First-principles data

r2SCAN+rVV10 run on α-cristobalite SiO2(101) with 4.9 single silanols per nm², band of the bend of OH bonded to La and Si (the 2nd highest in wavenumber of 3 such; one mode per cell) at the reacting site before the step La-O-H* + Hf(NMe2)4 → La-O-Hf(NMe2)3* + HNMe2 (earlier: LaCp3 binds at O-H and loses Cp as CpH, then H2O replaces the grafted group's Cp with OH, releasing CpH (twice)), 1.6 nm² cell (remark: not checked against measurements; other bonds also changed, which the equation doesn't show) finished: infrared intensity per cell for polarization perpendicular to the surface = 74 km/mol